At the harmonic transition-state theory on optB88-vdW//rev-vdW-DF2 level, the reaction Mo(N(CH3)2)2* + H* → Mo(N(CH3)2)* + HN(CH3)2* on Mo(111) (remark: the same calculation in rev-vdW-DF2 missed its lab check on barriers) shows a log10 of the backward rate constant in s⁻¹ (300 °C, per site at unit coverages) of 7.9.
According to harmonic transition-state theory on RPBE//rev-vdW-DF2, the elementary step cyclo[CH<sub>2</sub>CH<sub>2</sub>CH<sub>2</sub>CH<sub>2</sub>CH<sub>2</sub>CH<sub>2</sub>CH<sub>2</sub>CH<sub>2</sub>]* → cyclo[CH<sub>2</sub>CH<sub>2</sub>CH<sub>2</sub>CH<sub>2</sub>CH<sub>2</sub>CH<sub>2</sub>CH<sub>2</sub>CH]* + H* on the Ru(0001) surface has a log10 of the backward rate constant in s⁻¹ (300 °C, per site at unit coverages) of 8.1 and a log10 of the reaction probability per collision from the gas (300 °C) of -15.9.